DFT results

At the DFT (PBEsol) level, Fe$_{10}$InSn (space group C2/m) shows a formation energy per atom of 0.08 eV/atom.
At the MACE-MPA-0+D3(BJ) (machine-learned potential) level, RbSc$_{5}$Te$_{8}$ (space group C2/m) (-2% uniaxial deformation along [100]) shows a V/N of 29.9 Å³ per atom.